Relaxed structures from a DFT study of cyclo[CH2CH2CH2CH2CH2] adsorbed on Rh(100)

They can include metastable forms and reference structures, such as a clean host or a free molecule. Learned potentials proposed many of the starting structures, and made any amorphous part.

A slab (C5H10Rh80), relaxed in rev-vdW-DF2 with the first 48 atoms held:
95
Lattice="10.7803 0 0 0 10.7803 0 0 0 25" pbc="T T F"
Rh 0 0 6
Rh 2.695 0 6
Rh 5.39 0 6
Rh 8.085 0 6
Rh 0 2.695 6
Rh 2.695 2.695 6
Rh 5.39 2.695 6
Rh 8.085 2.695 6
Rh 0 5.39 6
Rh 2.695 5.39 6
Rh 5.39 5.39 6
Rh 8.085 5.39 6
Rh 0 8.085 6
Rh 2.695 8.085 6
Rh 5.39 8.085 6
Rh 8.085 8.085 6
Rh 1.347 1.347 7.906
Rh 4.043 1.347 7.906
Rh 6.738 1.347 7.906
Rh 9.433 1.347 7.906
Rh 1.347 4.043 7.906
Rh 4.043 4.043 7.906
Rh 6.738 4.043 7.906
Rh 9.433 4.043 7.906
Rh 1.347 6.738 7.906
Rh 4.043 6.738 7.906
Rh 6.738 6.738 7.906
Rh 9.433 6.738 7.906
Rh 1.347 9.433 7.906
Rh 4.043 9.433 7.906
Rh 6.738 9.433 7.906
Rh 9.433 9.433 7.906
Rh 0 0 9.811
Rh 2.695 0 9.811
Rh 5.39 0 9.811
Rh 8.085 0 9.811
Rh 0 2.695 9.811
Rh 2.695 2.695 9.811
Rh 5.39 2.695 9.811
Rh 8.085 2.695 9.811
Rh 0 5.39 9.811
Rh 2.695 5.39 9.811
Rh 5.39 5.39 9.811
Rh 8.085 5.39 9.811
Rh 0 8.085 9.811
Rh 2.695 8.085 9.811
Rh 5.39 8.085 9.811
Rh 8.085 8.085 9.811
Rh 1.347 1.348 11.732
Rh 4.043 1.346 11.735
Rh 6.737 1.346 11.733
Rh 9.432 1.349 11.733
Rh 1.345 4.043 11.732
Rh 4.042 4.043 11.731
Rh 6.74 4.043 11.731
Rh 9.433 4.043 11.734
Rh 1.347 6.737 11.732
Rh 4.042 6.74 11.735
Rh 6.737 6.739 11.733
Rh 9.432 6.736 11.733
Rh 1.35 9.433 11.734
Rh 4.044 9.433 11.743
Rh 6.736 9.433 11.735
Rh 9.433 9.433 11.732
Rh 2.684 0.007 13.564
Rh 5.4 0.011 13.572
Rh 10.778 0 13.555
Rh 0 2.695 13.557
Rh 2.696 2.698 13.556
Rh 5.39 2.702 13.552
Rh 8.084 2.695 13.558
Rh 0 5.391 13.557
Rh 2.696 5.388 13.556
Rh 5.39 5.383 13.552
Rh 8.084 5.391 13.558
Rh 2.684 8.079 13.564
Rh 5.4 8.074 13.572
Rh 8.089 8.086 13.555
Rh 10.778 8.085 13.555
Rh 8.089 10.779 13.555
H 5.274 8.082 15.703
H 5.306 10.774 15.706
H 2.91 8.271 15.906
H 2.936 10.648 15.916
C 4.937 8.235 16.769
C 3.464 8.675 16.785
C 3.483 10.225 16.79
C 4.966 10.628 16.772
H 6.781 9.409 17.087
H 5.176 0.8 17.278
H 5.122 7.277 17.274
C 5.711 9.421 17.345
H 2.944 8.28 17.672
H 2.977 10.626 17.681
H 5.631 9.421 18.447

A slab (C5H10Rh80), relaxed in rev-vdW-DF2 with the first 48 atoms held:
95
Lattice="10.7803 0 0 0 10.7803 0 0 0 25" pbc="T T F"
Rh 0 0 6
Rh 2.695 0 6
Rh 5.39 0 6
Rh 8.085 0 6
Rh 0 2.695 6
Rh 2.695 2.695 6
Rh 5.39 2.695 6
Rh 8.085 2.695 6
Rh 0 5.39 6
Rh 2.695 5.39 6
Rh 5.39 5.39 6
Rh 8.085 5.39 6
Rh 0 8.085 6
Rh 2.695 8.085 6
Rh 5.39 8.085 6
Rh 8.085 8.085 6
Rh 1.347 1.347 7.906
Rh 4.043 1.347 7.906
Rh 6.738 1.347 7.906
Rh 9.433 1.347 7.906
Rh 1.347 4.043 7.906
Rh 4.043 4.043 7.906
Rh 6.738 4.043 7.906
Rh 9.433 4.043 7.906
Rh 1.347 6.738 7.906
Rh 4.043 6.738 7.906
Rh 6.738 6.738 7.906
Rh 9.433 6.738 7.906
Rh 1.347 9.433 7.906
Rh 4.043 9.433 7.906
Rh 6.738 9.433 7.906
Rh 9.433 9.433 7.906
Rh 0 0 9.811
Rh 2.695 0 9.811
Rh 5.39 0 9.811
Rh 8.085 0 9.811
Rh 0 2.695 9.811
Rh 2.695 2.695 9.811
Rh 5.39 2.695 9.811
Rh 8.085 2.695 9.811
Rh 0 5.39 9.811
Rh 2.695 5.39 9.811
Rh 5.39 5.39 9.811
Rh 8.085 5.39 9.811
Rh 0 8.085 9.811
Rh 2.695 8.085 9.811
Rh 5.39 8.085 9.811
Rh 8.085 8.085 9.811
Rh 1.349 1.347 11.733
Rh 4.043 1.348 11.734
Rh 6.736 1.347 11.733
Rh 9.433 1.348 11.732
Rh 1.348 4.042 11.732
Rh 4.043 4.041 11.732
Rh 6.737 4.042 11.732
Rh 9.433 4.045 11.734
Rh 1.346 6.737 11.735
Rh 4.043 6.737 11.731
Rh 6.74 6.738 11.735
Rh 9.433 6.739 11.743
Rh 1.347 9.433 11.733
Rh 4.043 9.435 11.731
Rh 6.739 9.433 11.733
Rh 9.433 9.431 11.734
Rh 2.695 -0.001 13.557
Rh 5.391 -0.001 13.557
Rh 8.086 0.004 13.555
Rh 10.779 0.004 13.555
Rh 0 2.693 13.555
Rh 2.695 2.696 13.557
Rh 5.391 2.696 13.557
Rh 8.085 2.693 13.555
Rh 0.007 5.379 13.564
Rh 2.698 5.391 13.555
Rh 5.388 5.391 13.555
Rh 8.078 5.379 13.564
Rh 0.011 8.095 13.572
Rh 2.702 8.085 13.552
Rh 5.383 8.085 13.552
Rh 8.075 8.095 13.572
H 0.011 7.983 15.704
H 8.1 7.994 15.709
H 8.246 5.624 15.909
H 10.625 5.616 15.901
C 8.665 6.172 16.785
C 10.215 6.165 16.781
C 10.642 7.642 16.769
C 8.25 7.652 16.773
H 9.454 9.476 17.094
H 0.82 7.835 17.273
H 7.296 7.852 17.282
C 9.45 8.405 17.349
H 10.613 5.647 17.667
H 8.268 5.659 17.675
H 9.452 8.321 18.45

A slab (C5H10Rh80), relaxed in rev-vdW-DF2 with the first 48 atoms held:
95
Lattice="10.7803 0 0 0 10.7803 0 0 0 25" pbc="T T F"
Rh 0 0 6
Rh 2.695 0 6
Rh 5.39 0 6
Rh 8.085 0 6
Rh 0 2.695 6
Rh 2.695 2.695 6
Rh 5.39 2.695 6
Rh 8.085 2.695 6
Rh 0 5.39 6
Rh 2.695 5.39 6
Rh 5.39 5.39 6
Rh 8.085 5.39 6
Rh 0 8.085 6
Rh 2.695 8.085 6
Rh 5.39 8.085 6
Rh 8.085 8.085 6
Rh 1.347 1.347 7.906
Rh 4.043 1.347 7.906
Rh 6.738 1.347 7.906
Rh 9.433 1.347 7.906
Rh 1.347 4.043 7.906
Rh 4.043 4.043 7.906
Rh 6.738 4.043 7.906
Rh 9.433 4.043 7.906
Rh 1.347 6.738 7.906
Rh 4.043 6.738 7.906
Rh 6.738 6.738 7.906
Rh 9.433 6.738 7.906
Rh 1.347 9.433 7.906
Rh 4.043 9.433 7.906
Rh 6.738 9.433 7.906
Rh 9.433 9.433 7.906
Rh 0 0 9.811
Rh 2.695 0 9.811
Rh 5.39 0 9.811
Rh 8.085 0 9.811
Rh 0 2.695 9.811
Rh 2.695 2.695 9.811
Rh 5.39 2.695 9.811
Rh 8.085 2.695 9.811
Rh 0 5.39 9.811
Rh 2.695 5.39 9.811
Rh 5.39 5.39 9.811
Rh 8.085 5.39 9.811
Rh 0 8.085 9.811
Rh 2.695 8.085 9.811
Rh 5.39 8.085 9.811
Rh 8.085 8.085 9.811
Rh 1.348 1.346 11.734
Rh 4.042 1.348 11.733
Rh 6.738 1.35 11.731
Rh 9.434 1.347 11.733
Rh 1.347 4.043 11.732
Rh 4.044 4.043 11.733
Rh 6.738 4.043 11.734
Rh 9.431 4.042 11.733
Rh 1.348 6.74 11.734
Rh 4.043 6.737 11.732
Rh 6.738 6.736 11.732
Rh 9.432 6.737 11.732
Rh 1.348 9.434 11.743
Rh 4.041 9.433 11.735
Rh 6.738 9.432 11.731
Rh 9.435 9.433 11.735
Rh 2.706 0.01 13.572
Rh 5.398 0 13.552
Rh 8.079 0 13.552
Rh 10.77 0.009 13.572
Rh 0.001 2.699 13.555
Rh 2.694 2.7 13.555
Rh 5.39 2.694 13.558
Rh 8.086 2.694 13.558
Rh 0 5.388 13.555
Rh 2.695 5.388 13.555
Rh 5.39 5.391 13.557
Rh 8.086 5.391 13.557
Rh 2.702 8.075 13.564
Rh 5.393 8.086 13.556
Rh 8.083 8.086 13.556
Rh 10.774 8.075 13.564
H 0.029 10.692 15.705
H 2.722 10.702 15.698
H 0.187 8.325 15.93
H 2.565 8.336 15.909
C 0.606 8.883 16.799
C 2.156 8.887 16.788
C 0.182 10.361 16.773
C 2.574 10.366 16.766
H 1.375 1.415 17.076
C 1.378 0.346 17.34
H 3.531 10.568 17.268
H 10.007 10.56 17.279
H 0.216 8.379 17.696
H 2.561 8.376 17.675
H 1.381 0.272 18.442

A slab (C5H10Rh80), relaxed in rev-vdW-DF2 with the first 48 atoms held:
95
Lattice="10.7803 0 0 0 10.7803 0 0 0 25" pbc="T T F"
Rh 0 0 6
Rh 2.695 0 6
Rh 5.39 0 6
Rh 8.085 0 6
Rh 0 2.695 6
Rh 2.695 2.695 6
Rh 5.39 2.695 6
Rh 8.085 2.695 6
Rh 0 5.39 6
Rh 2.695 5.39 6
Rh 5.39 5.39 6
Rh 8.085 5.39 6
Rh 0 8.085 6
Rh 2.695 8.085 6
Rh 5.39 8.085 6
Rh 8.085 8.085 6
Rh 1.347 1.347 7.906
Rh 4.043 1.347 7.906
Rh 6.738 1.347 7.906
Rh 9.433 1.347 7.906
Rh 1.347 4.043 7.906
Rh 4.043 4.043 7.906
Rh 6.738 4.043 7.906
Rh 9.433 4.043 7.906
Rh 1.347 6.738 7.906
Rh 4.043 6.738 7.906
Rh 6.738 6.738 7.906
Rh 9.433 6.738 7.906
Rh 1.347 9.433 7.906
Rh 4.043 9.433 7.906
Rh 6.738 9.433 7.906
Rh 9.433 9.433 7.906
Rh 0 0 9.811
Rh 2.695 0 9.811
Rh 5.39 0 9.811
Rh 8.085 0 9.811
Rh 0 2.695 9.811
Rh 2.695 2.695 9.811
Rh 5.39 2.695 9.811
Rh 8.085 2.695 9.811
Rh 0 5.39 9.811
Rh 2.695 5.39 9.811
Rh 5.39 5.39 9.811
Rh 8.085 5.39 9.811
Rh 0 8.085 9.811
Rh 2.695 8.085 9.811
Rh 5.39 8.085 9.811
Rh 8.085 8.085 9.811
Rh 1.347 1.346 11.735
Rh 4.042 1.347 11.733
Rh 6.737 1.349 11.733
Rh 9.432 1.349 11.732
Rh 1.347 4.043 11.731
Rh 4.045 4.043 11.731
Rh 6.738 4.043 11.734
Rh 9.431 4.043 11.732
Rh 1.347 6.74 11.735
Rh 4.042 6.739 11.733
Rh 6.737 6.736 11.733
Rh 9.432 6.737 11.732
Rh 1.348 9.433 11.743
Rh 4.041 9.433 11.735
Rh 6.737 9.433 11.732
Rh 9.435 9.433 11.733
Rh 2.705 0.011 13.571
Rh 5.394 -0.001 13.555
Rh 8.082 0 13.555
Rh 10.768 0.008 13.564
Rh 0.001 2.698 13.555
Rh 2.695 2.703 13.552
Rh 5.389 2.695 13.558
Rh 8.086 2.695 13.557
Rh 0.001 5.388 13.556
Rh 2.694 5.384 13.553
Rh 5.389 5.391 13.558
Rh 8.085 5.391 13.557
Rh 2.704 8.075 13.573
Rh 5.394 8.087 13.556
Rh 8.083 8.086 13.555
Rh 10.769 8.078 13.563
H 2.565 0.058 15.707
H 2.56 8.15 15.722
H 0.186 8.289 15.91
H 0.198 10.667 15.859
C 2.209 8.301 16.783
C 0.731 8.719 16.782
C 0.728 10.268 16.757
C 2.206 10.693 16.767
H 4.032 9.502 17.125
H 2.392 0.872 17.27
H 2.404 7.348 17.296
C 2.958 9.502 17.363
H 0.191 10.682 17.624
H 0.213 8.336 17.675
H 2.858 9.509 18.463
